At the RPBE//rev-vdW-DF2 level, the reaction Al(Me-amd)* → Al* + Me-amd* on Ru(10-15) (Me-amd: N,N'-dimethylacetamidinate) shows an energy barrier for the surface reaction from the adsorbed initial state of 0.23 eV.